DFT results

When the gas-phase reaction Al(CH3)Br2 → Al(CH3)Br + Br is calculated with a collision-limit estimate on ωB97M-V//PBE0-D3(BJ) with Lindemann falloff (remark: not checked against measurements), the log10 of the upper-bound first-order rate constant (s⁻¹) at 300 °C under 100 Pa of N2 is -21.4.

When a freestanding Hf0.5Zr0.5O2 membrane with (101) faces and 10 cation layers, derived from the tetragonal P42/nmc polymorph (orientation given in the axes of a 3.6 × 3.6 × 5.2 Å cell, Hf planes alternating with Zr planes, both faces clean) is calculated with r2SCAN+rVV10 (remark: not checked against measurements), the cation layer 1 effective coordination number (layers numbered from the surface, mean of top and bottom) is 6.1, the cation layer 2 effective coordination number (layers numbered from the surface, mean of top and bottom) is 7.0, the cation layer 3 effective coordination number (layers numbered from the surface, mean of top and bottom) is 6.8, the cation layer 4 effective coordination number (layers numbered from the surface, mean of top and bottom) is 6.8 and the cation layer 5 effective coordination number (layers numbered from the surface, mean of top and bottom) is 6.7.

We ran ωB97M-V//ωB97X-D3(BJ) on gaseous V(SH) (name: (sulfanyl)vanadium) and found that its E(cation, optimized) − E(cation, neutral geometry) is -0.04 eV.

When Cu on Zn's site in wurtzite ZnO (P63mc) (charge +1, spin 1, about C1 symmetry, nucleus: Zn with 4 O at 1.95 to 2.04 Å, 3.21 Å from the atom with the most spin) is calculated with HSE06, the ⁶⁷Zn quadrupolar coupling constant CQ is 12.1 MHz, the EFG asymmetry parameter η is 0.17, the Voronoi spin population of the atom is 0.005 electrons, the Ns↑ − Ns↓ in the atom's PAW sphere is -0.002 electrons and the d-orbital spin population in the atom's PAW sphere is 0.008 electrons.

When gaseous GeH3(SiH3) is calculated with PBE0-D3(BJ), the dipole moment is 0.09 D, the highest occupied molecular orbital (HOMO) energy is -8.28 eV, the theoretical ε_LUMO − ε_HOMO is 7.96 eV, the vibrational zero-point energy is 124.5 kJ mol⁻¹, the S°(298 K) is 292 J/(mol K) and the wavenumber of the strongest IR-active mode in the harmonic approximation is 784 cm⁻¹.

We ran scalar-relativistic r2SCAN on the isolated neutral Si–Sc diatomic system (most stable electronic state found within the spin-unrestricted approach) (remark: spin-contaminated, so the true ground state's may differ) and found that its number of unpaired electrons (nα − nβ) at r = 2.2 Å is 1.

When Sn in place of one Mo atom in the top plane of the stepped Mo(321) surface is calculated with r2SCAN+rVV10 on rescaled rev-vdW-DF2 geometries (remark: the same calculation in rev-vdW-DF2 missed its lab check on pure metals), the substitution energy referenced to solid α-Sn and solid Mo is -2.13 eV and the energy of segregation from the corresponding site 4.0 Å deep to this site (negative if favorable) is -2.75 eV.

When outward diffusion of H at the Al/Sc-terminated Al3Sc(111) surface (the most weakly bound atom of an adsorbed layer of 10.3 H atoms/nm² (9 per cell), with the others left on the surface, from its most stable site 2.15 to 4.3 Å deep to that up to 2.15 Å deep) is calculated with rev-vdW-DF2 (remark: not checked against measurements), the overall electronic energy barrier (w/o ZPVE) is 0.07 eV, the ZPE(TS) − ZPE(IS) is -0.03 eV and the attempt frequency at 300 °C is 9.6e+12 s⁻¹.

We ran LDA on wurtzite GaN with Sc on 29.2% of the cation sites (stress-free, one quasi-random Ga34Sc14N48 cell, lowest unconstrained path found for polarization reversal in 48 formula units) (remark: not checked against measurements) and found that its energy barrier for polarization reversal is 87.3 meV per formula unit.

We ran transition-state theory on r2SCAN+rVV10 on (1-ethyl-1,4-cyclohexadiene)(ethylbenzene)ruthenium adsorbed on amorphous SiO2 with 4.1 OH per nm² (1.45 nm² cell, gas at 10 Pa) (remark: not checked against measurements; one patch of a glass that a learned potential made; the reference surface relaxed to a lower form; the slab has a lower form) and found that its log10(equilibrium coverage) of the molecularly adsorbed species at 250 °C, as a fraction of sites and with reactions neglected is -3.8.

When interstitial O near the interface of amorphous HfO2 on amorphous InGaZnO4 (0.5 Å into the amorphous HfO2 from interface 1, bonded to 1 O + 1 Zn at charge +2, bonded to 1 Hf + 1 In + 1 Zn at charge -2) is calculated with HSE06 (remark: one site in one model; its depth differs with its charge), the total spin moment in charge state -1 is 1 μ_B, the shortest bond distance from the O atom, to a neighbouring Zn, charge state -1 is 2.064 Å, the IAO atomic charge of O for the defect in charge state -1 is -0.64 e and the Hirshfeld spin on the main spin-bearing atom, O, q = -1 is 0.77 μ_B.

When an unsupported (111) nanosheet comprising 5 cationic layers of orthorhombic Pca21-ZrO2 (polar axis [001], (1×2) surface cell of 92 Å² with 3 × (F⁻ adsorbed on the P+ surface, F substituted for O on the P− surface)) is calculated with r2SCAN+rVV10 (remark: not checked against measurements), the average metal–oxygen bond distance for O bonded to 4 cations at the positively poled surface is 2.19 Å and the average Bader charge of O_4c on the P+ surface is -1.34 e.

We ran HSE06 on a pair made of a N substitutional and an Al substitutional in diamond cubic Si (Fd-3m, no. 227) (charge -1, spin 1/2, about Cs symmetry, nucleus: Si with 4 Si at 2.35 to 2.36 Å, 3.77 Å from the atom with the most spin) and found that its Voronoi spin population of the atom is 0.031 electrons, its Ns↑ − Ns↓ in the atom's PAW sphere is 0.004 electrons, its local p-channel spin population (PAW-sphere projection) is 0.009 electrons and its d-orbital spin population in the atom's PAW sphere is 0.002 electrons.

We ran HSE06 (partly with r2SCAN force constants) + T-matrix and Boltzmann transport on interstitial H in corundum (Al2O3) (charge state +1, free-carrier scattering neglected, defect concentration 1 × 10²⁰ cm⁻³, directionally averaged) (remark: the same calculation in r2SCAN missed its lab check on dopants that give free carriers; the defect's scattering is probably a little low) and found that its lattice thermal conductivity (LTC) at T = 200 K is 63.5 W/(m·K), its lattice thermal conductivity (LTC) at T = 400 K is 24.2 W/(m·K) and its lattice thermal conductivity (LTC) at T = 600 K is 15.7 W/(m·K).

We ran a collision-limit estimate on ωB97M-V//PBE0-D3(BJ) on the gas-phase reaction IrCp(C2H4)2 → IrCp(C2H4) + C2H4 (remark: not checked against measurements) and found that its log10 of an upper bound on the high-pressure rate constant in s⁻¹ at 200 °C is -3.3, its log10 of an upper bound on the high-pressure rate constant in s⁻¹ at 300 °C is 0.5 and its log10 of an upper bound on the high-pressure rate constant in s⁻¹ at 400 °C is 3.2.

When the dissociation step *Ir(CH2CHCH2)(CH2CCH2) → *Ir(CH2CHCH2) + *CH2CCH2 on the (211) facet of Ir is calculated with r2SCAN+rVV10//rev-vdW-DF2 (remark: the same calculation in rev-vdW-DF2 missed its lab check), the activation barrier relative to the adsorbed reactant is 0.80 eV.